DFT results

CdAl2Se4 in R-3m
functional: r2SCAN meta-GGA
net magnetic moment μ: 0.00 μ_B/atom

monoclinic Ba₂CeTaO₆ in C2/m
functional: r²SCAN+U
remark: the magnetic order is undecided
net magnetic moment μ: 0.10 μ_B/atom

tetragonal Mn₃Al₅ in I4/mmm
functional: r2SCAN meta-GGA
net magnetic moment μ: 0.35 μ_B/atom

tetragonal Hf₅CoIn₂ in I4/mcm
functional: r2SCAN meta-GGA
net magnetic moment μ: 0.05 μ_B/atom

cubic DyCu₄Pb in F4̄3m
functional: r2SCAN meta-GGA
remark: 4f moments left out
net magnetic moment μ: 0.00 μ_B/atom

monoclinic LiOH·H₂O in C2/m
functional: r²SCAN+D4
net magnetic moment μ: 0.00 μ_B/atom

monoclinic Al₃PSe₃ in Cm
functional: HSE06 hybrid DFT
net magnetic moment μ: 0.00 μ_B/atom

orthorhombic LuMgPt in Pnma
functional: r2SCAN meta-GGA
net magnetic moment μ: 0.00 μ_B/atom

tetragonal CaTiO₃ in I4/mcm
functional: r²SCANh
net magnetic moment μ: 0.00 μ_B/atom

trigonal YSc₄Si₃ in P3̄1m
functional: DFT (PBE)
net magnetic moment μ: 0.00 μ_B/atom

hexagonal LiBeB₂C₂ in P6₃/mmc
functional: r2SCAN meta-GGA
net magnetic moment μ: 0.00 μ_B/atom

orthorhombic Rb₁₃O₇ in Imm2
functional: r2SCAN meta-GGA
net magnetic moment μ: 0.05 μ_B/atom

Mn2FeO6 in P-421m
functional: r²SCAN+U
net magnetic moment μ: 0.44 μ_B/atom

trigonal VW₃C₃ in P3m1
functional: r2SCAN meta-GGA
net magnetic moment μ: 0.00 μ_B/atom

Ag2NiCoO4 in P2/m
functional: r2SCAN meta-GGA
net magnetic moment μ: 0.12 μ_B/atom

orthorhombic Ba₂CuAlS₄ in Fddd
functional: HSE06 hybrid DFT
net magnetic moment μ: 0.00 μ_B/atom

orthorhombic LiPd₂F₅ in C222₁
functional: r2SCAN meta-GGA
net magnetic moment μ: 0.00 μ_B/atom

PbF2 in P42/mnm
functional: r²SCAN+rVV10
net magnetic moment μ: 0.00 μ_B/atom

MnVO4 in P2/c
functional: r²SCAN+U
net magnetic moment μ: 0.67 μ_B/atom

SrPdO3 in Pnma
functional: r2SCAN meta-GGA
net magnetic moment μ: 0.00 μ_B/atom

tetragonal CsCrTe₂ in I4̄m2
functional: r2SCAN meta-GGA
remark: the magnetic order is undecided
net magnetic moment μ: 0.75 μ_B/atom

K2NbVF6 in Fm-3m
functional: DFT (PBE)
net magnetic moment μ: 0.00 μ_B/atom

orthorhombic CsLiThSe₃ in Cmcm
functional: r2SCAN meta-GGA
net magnetic moment μ: 0.00 μ_B/atom

AlCrO4 in Cmcm
functional: r²SCAN+U
net magnetic moment μ: 0.00 μ_B/atom